With vdW-DF2, we obtain for lithium replacing zinc (Li_Zn) (site 3 of 3) in monoclinic Zn3Cd2Mg3O8 in Pm, #6 (substitution level 1/6) (remark: doubtful: it includes the strain energy of another functional's geometry) a substitution energy of 0.60 eV.

Calculations on sulfur replacing tellurium (S_Te) (10-fold site) in tetragonal Tl5Te3 in I4/mcm, #140 (substitution level 1/12) with PBEsol yield a substitution energy of 0.16 eV.

With HSE06, we obtain for gallium replacing magnesium (Ga_Mg) in tetragonal InAgMg2S4 in I-42m, #121 (substitution level 1/10) (remark: doubtful: it includes the strain energy of another functional's geometry) a substitution energy of 2.95 eV.

Calculations on arsenic replacing tellurium (As_Te) (site 1 of 4) in hexagonal ordered In0.25Al0.75Te in P63mc, #186 (substitution level 1/24) with r2SCAN+D4 (remark: doubtful: it includes the strain energy of another functional's geometry) yield a substitution energy of 0.88 eV.

With r2SCAN, we obtain for S substituting for Te (next to 4 Cd) in Cd3HgTe4 in Amm2 (1 in 16) a substitution energy of -0.31 eV.

With OFR2, we obtain for lithium replacing niobium (Li_Nb) in C15 Co2Nb (substitution level 1/8) (remark: doubtful: it includes the strain energy of another functional's geometry) a substitution energy of 0.80 eV.

With r2SCAN, we obtain for Fe substituting for Ir (next to 6 Al, 4 Ir, 2 Ru and 2 Ti) in Ti2Ru3Ir3Al4 in Imm2 (1 in 6) a substitution energy of 1.95 eV.

With r2SCAN+D3(BJ)+SOC, we obtain for tellurium replacing arsenic (Te_As) (site 1 of 2) in monoclinic B5N3As2 in Cm, #8 (substitution level 1/6) (remark: doubtful: it includes the strain energy of another functional's geometry) a substitution energy of 4.64 eV.

Calculations on Fe substituting for Pt (13-fold site) in Pt2PdGe in Fmmm (1 in 16) with HSE06 (remark: doubtful: it includes the strain energy of another functional's geometry) yield a substitution energy of 0.22 eV.

With PET-OMat-S (machine-learned potential), we obtain for gadolinium replacing barium (Gd_Ba) in tetragonal BaLi2CsBr5 in P4/mmm, #123 (substitution level 1/4) a substitution energy of 1.35 eV.

With PET-MAD-S 1.6 (machine-learned potential), we obtain for gallium replacing germanium (Ga_Ge) (4-fold site) in tetragonal Cu4AgLa2Ge3 in P-4m2, #115 (substitution level 1/12) a substitution energy of 0.15 eV.

Calculations on copper replacing aluminum (Cu_Al) in Heusler AlCo2Ta (substitution level 1/8) with GAM (remark: doubtful: it includes the strain energy of another functional's geometry) yield a substitution energy of 1.75 eV.

With r2SCAN+D3(BJ)-ATM, we obtain for bismuth replacing tin (Bi_Sn) in trigonal Sn2Ga3PtCa3 in P31m, #157 (substitution level 1/6) (remark: doubtful: it includes the strain energy of another functional's geometry) a substitution energy of -0.32 eV.

Calculations on iron replacing cobalt (Fe_Co) in cubic CoMn2Cr in Fm-3m, #225 (substitution level 1/8) with BEEF-vdW (remark: doubtful: it includes the strain energy of another functional's geometry) yield a substitution energy of 0.25 eV.

With PBEsol, we obtain for titanium replacing hafnium (Ti_Hf) in AlB2-type hafnium diboride (substitution level 1/8) a substitution energy of 0.12 eV.

Calculations on scandium replacing yttrium (Sc_Y) (12-fold site) in monoclinic InCuY4 in P21/m, #11 (substitution level 1/16) with HSE06 yield a substitution energy of 0.17 eV.

With r2SCAN, we obtain for silver replacing strontium (Ag_Sr) in orthorhombic Ga2SrTe4 in Cccm, #66 (substitution level 1/4) a substitution energy of 4.95 eV.

With SevenNet-l3i5 (machine-learned potential), we obtain for hafnium replacing lanthanum (Hf_La) in cubic La2SrO4 in Fd-3m, #227 (substitution level 1/8) a substitution energy of 0.06 eV.

With r2SCAN, we obtain for selenium replacing arsenic (Se_As) (next to 1 Ca, 3 Y and 2 Zr) in monoclinic ZrY2CaAs4 in P2/m, #10 (substitution level 1/16) a substitution energy of -1.09 eV.

With rev-vdW-DF2, we obtain for mercury replacing zinc (Hg_Zn) (site 2 of 2) in orthorhombic Zn2CdTe3 in C2221, #20 (substitution level 1/8) (remark: doubtful: it includes the strain energy of another functional's geometry) a substitution energy of 0.71 eV.

Calculations on Sc substituting for Ta in TaMoN in P4/nmm (1 in 8) with PET-MAD-S 1.6 (machine-learned potential) yield a substitution energy of -1.94 eV.

Calculations on Sc substituting for Y in YRhZn4 in F-43m (1 in 4) with r2SCAN yield a substitution energy of -0.05 eV.

Calculations on zinc replacing gallium (Zn_Ga) in monoclinic Al2GaCa2 in C2/m, #12 (substitution level 1/6) with rMS-RPBEl (remark: doubtful: it includes the strain energy of another functional's geometry) yield a substitution energy of 0.50 eV.

Calculations on Sn substituting for Ga in Nb10Ga6C in P-31m (1 in 12) with HSE06 yield a substitution energy of 0.50 eV.